rhombohedral Cu3HgTeI3 [R3m, #160]; r²SCAN; net moment 0.00 μB/atom
triclinic PbSc7In7ZrF48 [P1, #1]; r²SCAN0; net moment 0.00 μB/atom